First-principles data

LDA gives Ag2HgSnS3Se [Cm] a heat of formation of -0.28 eV per atom.

r2SCAN gives CuSn4 [Ccce] a heat of formation of 0.13 eV per atom.